Calculated properties

formula & space group & case & functional & remark & result \\
\hline
gas-phase EI fragmentation pathway Cr(C6H6)(CO)2 + e⁻ → [Cr(C6H6)(CO)]⁺ + CO + 2e⁻ & - & - & r2SCAN-D4//ωB97X-D3(BJ) & not checked against measurements; a ground state's spin is unsure & thermodynamic threshold (T = 0 K) 7.48 eV \\
Ir & Fm-3m & cleavage through a sheet of Hf on Ir sites in the (111) plane, 3.91 Hf per nm² or 1 per 4 primitive cells of the plane, neutral cell, cut between atomic planes 2.22 Å apart & r²SCAN & - & energy per unit area to pull the two halves far apart without relaxation 5.229 J/m² \\
hexagonal wurtzite-phase CdSe, space group P6₃mc (No. 186), with Al on 6.25% of the Cd sites (1.1×10^21 cm^-3) & - & neutral dopant superlattice, r2SCAN+rVV10 cell parameters of the undoped host & r²SCAN & not checked against measurements & (E_F − E_CBM)_SOC − (E_F − E_CBM)_noSOC for the rigid-band pristine host with the same number of electrons 0.001 eV \\
fluorinated monoclinic HfO2(-111), with 18.3 F per nm² & - & reaction Hf* + 4 F* + 2 Ga(NMe2)3(g) → Hf vacancy + HfF2(NMe2)2(g) + 2 GaF(NMe2)2(g) at a top Hf atom (originally bonded to 6 F; already out on the surface, 6.3 Å from its lattice site), in a rebuilt form of the surface, 1.31 nm² cell & r2SCAN+rVV10 & this method missed its lab check on which materials etch; the surface has many rebuilt forms, and lower ones may exist; the surface is metastable, as it has a lower form & total reaction energy per atom removed 3.38 eV \\